TASK run on oxygen interstitial close to the amorphous ZrO2/amorphous Al2O3 interface, 3.2 Å from interface 2 in a-ZrO2, bonded to 2 O for q = +2 and to 3 Zr for q = -2 (remark: one site in one model; shallow levels aren't counted; its depth differs with its charge) finished: stable charge state at the VBM of amorphous ZrO2 = 2 e, thermodynamically stable charge state for E_F at the a-ZrO2 CBM = -2 e